Simulation summary

[HISS] rutile SnO₂, point defect Bi_{Sn}, spin-polarized, total moment 1 μB at charge state 0 and 0 μB at charge state -1 (remark: such barriers missed their lab check, and real ones can be far lower): classical electron capture barrier at charge 0 from the configuration coordinate diagram = 0.00 eV, activation barrier for capture of an electron at charge 0, Marcus model = 0.00 eV, height of the crossing point above the initial-state minimum in the configuration coordinate diagram, hole capture at q = -1 = 1.49 eV, hole capture barrier from Marcus theory (initial charge state -1) = 1.21 eV
[DFT-HSE06] α-Al₂O₃, point defect C_{O}, spin-polarized, total moment 0 μB at charge state +4 and 1 μB at charge state +3 (remark: it has rearranged away from the named sites; the same atoms are lower as another defect; an unsure charge correction; such barriers missed their lab check, and real ones can be far lower): height of the crossing point above the initial-state minimum in the configuration coordinate diagram, hole capture at q = +3 = 0.01 eV, hole capture barrier from Marcus theory (initial charge state +3) = 0.01 eV
[DFT-r2SCAN] GaN, B_{Ga}-V_{N} associate, spin-polarized, total moment 0 μB at charge state +3 and 1 μB at charge state +2 (remark: one charge is never the lowest (negative U); from an extrapolated curve; such barriers missed their lab check, and real ones can be far lower): classical electron capture barrier at charge +3 from the configuration coordinate diagram = 0.38 eV
[HISS] Si, Ga_{Si}-In_{Si} associate, spin-polarized, total moment 0 μB at charge state 0 and 1 μB at charge state -1 (remark: from an extrapolated curve; such barriers missed their lab check, and real ones can be far lower): classical electron capture barrier at charge 0 from the configuration coordinate diagram = 0.08 eV
[DD-r²SCAN] 4H-SiC, Ge_{Si}-Mg_{Si} associate, hk configuration on Si sites, total magnetic moment 1 μ_B for q = -1 and 0 μ_B for q = -2 (remark: the pair isn't bound at some charges; such barriers missed their lab check, and real ones can be far lower): classical electron capture barrier at charge -1 from the configuration coordinate diagram = 1.53 eV, activation barrier for capture of an electron at charge -1, Marcus model = 1.96 eV, hole capture barrier from Marcus theory (initial charge state -2) = 0.62 eV
[HISS] monoclinic HfO2 (P21/c), Ba on Hf's site next to Ta on Hf's site, net spin 1 μB at charge -2 and 2 μB at charge -3 (remark: the spin is unsure; the pair isn't bound at some charges; such barriers missed their lab check, and real ones can be far lower): classical electron capture barrier at charge -2 from the configuration coordinate diagram = 0.12 eV, activation barrier for capture of an electron at charge -2, Marcus model = 0.12 eV
[DD-r²SCAN] rutile TiO₂, point defect Mn_{Ti}, spin-polarized, total moment 4 μB at charge state +1 and 3 μB at charge state 0 (remark: the same atoms are lower as another defect; depends on the cell's size; such barriers missed their lab check, and real ones can be far lower): classical electron capture barrier at charge +1 from the configuration coordinate diagram = 1.28 eV
[DFT-r2SCAN] bixbyite In₂O₃ (Ia3̄), Sn_{In}-V_{In} associate, 6-fold O-coordinated In site (mean distance 2.18 Å) and 6-fold O-coordinated In site (mean distance 2.19 Å), total magnetic moment 1 μB for q = -1 and 0 μB for q = -2, metastable configuration for q = -2 (remark: one charge is never the lowest (negative U); such barriers missed their lab check, and real ones can be far lower): classical electron capture barrier at charge -1 from the configuration coordinate diagram = 0.00 eV, activation barrier for capture of an electron at charge -1, Marcus model = 0.00 eV
[DFT-HSE06] beta-Ga2O3 (C2/m), S on O's site next to a vacancy of Ga, on the Ga site with 4 O neighbours at a mean 1.84 Å and the O site with 4 Ga neighbours at a mean 2.01 Å, net spin 1 μB at charge +2 and 0 μB at charge +1, in a metastable form at charge +2 and +1 (remark: it has rearranged away from the named sites; one charge is never the lowest (negative U); the same atoms are lower as another defect; from an extrapolated curve; such barriers missed their lab check, and real ones can be far lower): classical electron capture barrier at charge +2 from the configuration coordinate diagram = 0.26 eV